First-principles data

formula & case & theory & remark & In-N bond length of the newly formed bond in the product [Å] & In-H bond length of the newly formed bond in the product [Å] \\
\hline
otherwise H-covered AlN(0001) & reaction InCH3(g) + NH2* → NH(InH(CH3))* (insertion in a surface bond) at a surface Al atom, H on three top atoms in four, a neighbouring Al bears H, 1.00 nm² cell & r²SCAN+rVV10 & the surface rearranged as it relaxed & 2.01 & 2.02 \\